First-principles data

At the r2SCAN level, a vacancy–Mn defect pair (V_Ga–Mn_Ga) in gallium mononitride (minimum-energy configuration at every charge state) (remark: the spin is unsure; not checked against measurements) shows an E(0/−) - E_VBM of 1.02 eV, a pressure coefficient of ε(0/-1) − EV of -1 meV/GPa and a pressure coefficient of the (0/-1) transition level relative to the conduction band, as depth below the CBM of 37 meV/GPa.
According to r²SCAN+rVV10 on r²SCAN geometries, an extra Cd atom in amorphous Si3N4 (mean over cells' lowest sites) (remark: not checked against measurements; a learned potential made the glass; the guest binds to a flaw of the glass in some cells) has an E(2+/0) - E_VBM of 1.29 eV.
At the HSE06 level, a N–C defect pair (N_O–C_Si) in alpha-quartz silicon(IV) oxide (minimum-energy configuration at every charge state) (remark: not checked against measurements) shows an E(0/−) - E_VBM of 3.92 eV, a pressure coefficient of ε(0/-1) − EV of 36 meV/GPa and a pressure coefficient of the (0/-1) transition level relative to the conduction band, as depth below the CBM of 69 meV/GPa.
At the HSEsol level, technetium replacing zinc in ZnO (lowest formation energy configuration for each q) (remark: the spin is unsure; not checked against measurements) shows an E(3+/2+) - E_VBM of 1.17 eV, a pressure coefficient of ε(+3/+2) − EV of -37 meV/GPa and a pressure coefficient of the (+3/+2) transition level relative to the conduction band, as depth below the CBM of 51 meV/GPa.
According to G0W0@r²SCAN + r²SCAN relaxation energies, a Cu-on-Dy substitution in bixbyite Dy2O3 (substitutional site 8a, coordination number 6 with O ligands, mean bond length at the site 2.28 Å) (remark: less sure for a partly filled d or f shell; the carriers may be the host's own; a charge may not be stable; the host's gap may be too narrow; a doubtful quasiparticle; not converged with the cell's size; not checked against measurements) has an E(2+/+) - E_VBM of 0.52 eV.
At the r2SCAN level, interstitial Ag in amorphous Ta₂O₅ (cell average, taking the minimum-energy configuration from each cell) (remark: not checked against measurements; a learned potential made the glass; charge or spin leaves the guest in some cells; a charge between them is left out, as it didn't stay on the guest) shows an E(+/−) - E_VBM of 3.52 eV.
According to HISS, the Al self-interstitial (Alᵢ) in aluminium nitride (overall spin moment 0 μB when the defect charge is +1, 1 μB when it is 0) (remark: this method missed its lab check) has an E(+/0) - E_VBM of 5.65 eV and an E_CBM - E(+/0) of 0.97 eV.
At the DD-r²SCAN level, a vacancy–La defect pair (V_O–La_Al) in alpha-aluminium oxide (space group R3̄c) (overall spin moment 1 μB when the defect charge is +1, 0 μB when it is 0) shows an E(+/0) - E_VBM of 5.91 eV and an E_CBM - E(+/0) of 4.24 eV.
At the DD-RSH-CAM level, a Rh dopant on a Zr site (Rh_Zr) in monoclinic zirconium oxide (space group P2₁/c) (remark: less sure for a partly filled d or f shell) shows an E(3−/5−) - E_VBM of 6.00 eV and an E_CBM - E(3−/5−) of 0.33 eV.
At the HSE06 level, a K dopant on an Al site (K_Al) in Ga₇AlAs₈ (space group F4̄3m) (alloy with ordered site occupancies) (remark: not converged with the cell's size; spin-orbit coupling matters here, and is left out; a charge may not be stable) shows an E(0/−) - E_VBM of 0.71 eV and an E_CBM - E(0/−) of 0.77 eV.
At the PBEsol on r²SCAN geometries level, an extra Ir atom in amorphous WO3 (mean over cells' lowest sites) (remark: not checked against measurements; a learned potential made the glass; charge or spin leaves the guest in some cells) shows an E(3+/2+) - E_VBM of 1.53 eV and an E(2+/+) - E_VBM of 1.90 eV.
According to DD-RSH-CAM, a Sr dopant on a Si site (Sr_Si) in disilicon dinitride oxide (space group Cmc2₁) (remark: the host's gap may be too wide) has an E(2+/+) - E_VBM of 1.69 eV, an E_CBM - E(2+/+) of 6.44 eV, an E(+/0) - E_VBM of 2.19 eV and an E_CBM - E(+/0) of 5.94 eV.
According to r2SCAN, Zr on Ga's site next to a vacancy of O in β-Ga2O3 (space group C2/m) (on the Ga site with 6 O neighbours at a mean 2.00 Å and the O site with 3 Ga neighbours at a mean 1.87 Å, net spin 0 μB at charge +1 and 1 μB at charge 0) (remark: the pair isn't bound at some charges; one charge would lose its carrier to a band; this method missed its lab check) has an E(+/0) - E_VBM of 3.12 eV and an E_CBM - E(+/0) of -0.10 eV.
According to HSE06, an adatom of Cl on free-standing monolayer MoS2 (2H) under 4% biaxial tension (remark: a charge is only barely stable; such values missed their lab check) has an E(0/−) - E_VBM of 1.22 eV, an E_CBM - E(0/−) of 0.07 eV and a CTL (0/-1) w.r.t. vacuum of -4.93 eV.
At the r2SCAN level, an Ag dopant on a Hf site (Ag_Hf) in hafnium zirconate (space group Pc) (N↑ − N↓ equivalent to 2 μB at q = +1 and 1 μB at q = 0, higher-lying local minimum at q = 0) (remark: the same atoms are lower as another defect; the spin is unsure; one charge would lose its carrier to a band; the host itself traps this carrier about as well; this method missed its lab check) shows an E(+/0) - E_VBM of -0.08 eV and an E_CBM - E(+/0) of 4.55 eV.
According to DD-RSH-CAM, a Pb dopant on a Ta site (Pb_Ta) in anosovite-type tritantalum pentanitride (Wyckoff position 8f, coordinated by 6 N at 2.09 Å on average) (remark: spin-orbit coupling matters here, and is left out; a charge may not be stable; this method missed its lab check) has an E(−/3−) - E_VBM of 2.25 eV and an E_CBM - E(−/3−) of 0.06 eV.
At the HSE06 level, the Al adatom on freestanding 1L β-arsenene (remark: such values missed their lab check) shows an E(+/0) - E_VBM of 1.16 eV, an E_CBM - E(+/0) of 1.11 eV, a CTL (+1/0) w.r.t. vacuum of -4.70 eV, an E(0/−) - E_VBM of 1.83 eV, an E_CBM - E(0/−) of 0.45 eV and a CTL (0/-1) w.r.t. vacuum of -4.03 eV.
At the DD-RSH-CAM level, a Pd dopant on a Ti site (Pd_Ti) in lead zirconate titanate 50/50 (space group R3m) (remark: less sure for a partly filled d or f shell) shows an E(0/2−) - E_VBM of 1.67 eV and an E_CBM - E(0/2−) of 2.75 eV.
At the HSE06 level, interstitial Si (Siᵢ) in luzonite Ga₃AlAs₄ (alloy with ordered site occupancies) (remark: a charge may not be stable; a lower state may be missing; the guest may have taken a host atom's site; this method missed its lab check) shows an E(4+/2+) - E_VBM of 0.12 eV and an E_CBM - E(4+/2+) of 1.56 eV.
According to r2SCAN, an O–B defect pair (O_C–B_C) in diamond (carbon) (minimum-energy configuration at every charge state) has an E(+/0) - E_VBM of 0.78 eV, a pressure coefficient of ε(+1/0) − EV of 6 meV/GPa and a pressure coefficient of the (+1/0) transition level relative to the conduction band, as depth below the CBM of 0 meV/GPa.
At the r²SCAN+rVV10 level, the V_S–W_Hf defect complex in free-standing 1L 1T-HfS₂ (remark: such values missed their lab check) shows an E(0/−) - E_VBM of 1.73 eV, an E_CBM - E(0/−) of -0.10 eV and a CTL (0/-1) w.r.t. vacuum of -4.98 eV.
According to r2SCAN, a Cr dopant on a B site (Cr_B) in boron nitride (space group F4̄3m) (overall spin moment 2 μB when the defect charge is +1, 3 μB when it is 0) (remark: this method missed its lab check) has an E(+/0) - E_VBM of 2.52 eV and an E_CBM - E(+/0) of 2.47 eV.
According to HSE06, a Cu dopant on a Si site (Cu_Si) in zincblende carborundum (overall spin moment 2 μB when the defect charge is -1, 1 μB when it is -2) (remark: the spin is unsure) has an E(−/2−) - E_VBM of 1.93 eV and an E_CBM - E(−/2−) of 0.29 eV.
According to HSE06, Ce on Ge's site in diamond-cubic Ge (space group Fd-3m) (remark: an unsure finite-size correction; spin-orbit coupling matters here, and is left out; less sure for a partly filled d or f shell; a charge may not be stable; not converged with the cell's size; this method missed its lab check) has an E(+/0) - E_VBM of 0.07 eV, an E_CBM - E(+/0) of 0.69 eV, an E(0/−) - E_VBM of 0.25 eV and an E_CBM - E(0/−) of 0.51 eV.